Within GGA-PBE, a substitutional Rh impurity at the Ru site (RhRu) in marcasite-type ruthenium diarsenide in Pnnm (1 of 8 replaced) is found to have a lattice constant a of 5.488 Å, a lattice constant b of 6.237 Å, a lattice constant c of 3.021 Å, a mean distance from the doped site to its 6 nearest neighbours of 2.503 Å and a change in volume per atom of 0.393 %.

Within GGA-PBE, GaAl5As6 (gallium aluminum arsenide) in C2/m is found to have a lattice constant a of 13.75 Å, a lattice constant b of 3.781 Å, a lattice constant c of 8.940 Å, a density of 4.814 g/cm³, a mean distance to the nearest neighbour of 2.646 Å and a β of the conventional cell of 103.9 °.